Simulation summary

r2SCAN meta-GGA run on ErCuW2O8 (P2/c) finished: Er 5d PDOS per atom integrated over occupied states = 1.1, mean energy of the filled erbium 5d states measured from the valence band edge = -5.86 eV, Cu 3d PDOS per atom integrated over occupied states = 9.7, mean energy of the filled copper 3d states measured from the valence band edge = -0.81 eV, W 5d PDOS per atom integrated over occupied states = 3.1, mean energy of the filled tungsten 5d states measured from the valence band edge = -6.67 eV
r2SCAN+rVV10 shifted to the HSE06 gap run on BaSeS3 (P21/m, No. 11) finished: long-wavelength refractive index = 2.41, high-frequency dielectric constant = 5.82, optical constant n at 589 nm = 2.63, static electronic birefringence = 0.471, 589 nm birefringence = 0.692, E_onset (direct absorption, α = 1/μm) = 2.55 eV
r2SCAN meta-GGA run on Zn5Ni2Ca (Immm, No. 71) finished: mean net atomic charge of Ca from Bader analysis = 1.40 e, mean net atomic charge of Ni from Bader analysis = -0.67 e, mean net atomic charge of Zn from Bader analysis = -0.01 e
r2SCAN+SOC run on In2Ba2Se5 (Pbca, No. 61) finished: r²SCAN bandgap including SOC = 1.87 eV
r2SCAN meta-GGA run on Nb14TaZr (Cmmm, No. 65) finished: Nb–Nb nearest-neighbor distance = 2.78 Å, nearest-neighbour Ta–Nb distance = 2.89 Å, nearest-neighbour Zr–Nb distance = 2.89 Å
r2SCAN+rVV10 run on YI2F (Immm, No. 71) finished: theoretical Eg^dir = 2.94 eV, theoretical energy gap including spin-orbit interaction = 2.61 eV
r2SCAN+U run on barium cuprate (BaCuO2) (C2/m, No. 12) finished: size of the Cu NMR quadrupolar coupling CQ = 106 MHz, highest Cu NQR frequency = 53.5 MHz, principal component of the electric field gradient at the oxygen site = -7.46 ×10²¹ V/m², electric field gradient asymmetry η at the oxygen nucleus = 0.65, size of the O NMR quadrupolar coupling CQ = 4.62 MHz, highest O NQR frequency = 1.30 MHz
r2SCAN+rVV10 run on TaSbS4 (P2/m, No. 10) finished: elastic constant C46 = -1.7 GPa
r2SCAN meta-GGA run on Ca3Mg4Ag4 (Immm) finished: cell volume per atom = 24.2 A^3/atom
r2SCAN meta-GGA run on AlCa3 (Pnma, No. 62) finished: formation energy = -0.14 eV/atom
r2SCAN meta-GGA run on ZnIrTi2 (Cmcm, No. 63) finished: Ti-3d N(EF) per eV per Ti atom = 1.26, Ir-5d N(EF) per eV per Ir atom = 0.41, Zn-3d N(EF) per eV per Zn atom = 0.016
r2SCAN meta-GGA run on MgPd2Sn (Fm-3m) finished: theoretical energy gap including spin-orbit interaction = 0.00 eV
r2SCAN+U+rVV10 run on Mn3Sb2O4I4 (Cmce, No. 64) finished: Mn 3d PDOS per atom integrated over occupied states = 5.2, mean energy of the filled manganese 3d states measured from the valence band edge = -3.40 eV, Sb 5s PDOS per atom integrated over occupied states = 1.6, mean energy of the filled antimony 5s states measured from the valence band edge = -7.06 eV, Sb 5p PDOS per atom integrated over occupied states = 1.6, mean energy of the filled antimony 5p states measured from the valence band edge = -4.18 eV
r2SCAN+SOC run on wurtz-stannite CdLi2GeO4 finished: valence-band spin splitting = 0.00 meV, SOC-induced conduction-band spin splitting = 0.00 meV
r2SCAN+U run on WNiLi4O6 (C2, No. 5) finished: effective density of states in the valence band at room temperature = 9.8e+19 per cm³, ΔE to next VB (same spin) = 0.09 eV, ΔE to VB top of opposite spin = 0.47 eV
r2SCAN meta-GGA run on Co3YLa (Cmcm, No. 63) finished: Drude plasma energy ħΩ_p = 1.15 eV, vF,rms = 1.63 ×10⁵ m/s, ρλ = 67.5 ×10⁻¹⁶ Ω m², ωp,min = 0.91 eV, largest principal value of ωp = 1.48 eV, ρλ along the most favorable axis = 41.6 ×10⁻¹⁶ Ω m²
r2SCAN+rVV10 run on K2VAs2 (Ibam) finished: largest local spin moment inside an integration sphere = 1.34 μ_B
r2SCAN+rVV10 run on (NH4)2CuBr4·2H2O (P42/mnm, No. 136) finished: site-projected magnetic moment of Cu = 0.63 μ_B
r2SCAN meta-GGA run on Y2Rh3Al (R-3m) finished: Y 4d PDOS per atom integrated over occupied states = 2.0, Y 4d-band center vs. EF (occupied states) = -2.54 eV, Rh 4d PDOS per atom integrated over occupied states = 8.4, Rh 4d-band center vs. EF (occupied states) = -2.52 eV, Al 3p PDOS per atom integrated over occupied states = 2.1, Al 3p-band center vs. EF (occupied states) = -3.21 eV
r2SCAN meta-GGA run on RuPd2Te2 (Ibam, No. 72) finished: L* value = 79, colour parameter a* = 0.00, yellowness (b*) = 2, C*ab = 2
r2SCAN meta-GGA run on Mn2Hf (P63/mmc, No. 194) finished: reflectivity at 450 nm = 53 %, reflectivity at 550 nm = 56 %, reflectivity at 633 nm = 58 %, reflectivity at 650 nm = 59 %
r2SCAN meta-GGA run on La5Ca2Si2 (Cmce, No. 64) finished: DOS at the Fermi level = 0.82 per eV per atom
r2SCAN+rVV10 run on C9H11N3O2 (P-1, No. 2) finished: formation energy = -0.24 eV/atom
HSE06 hybrid DFT run on C4H3N3O4Zn (Pca21) finished: theoretical VBM–CBM gap = 3.35 eV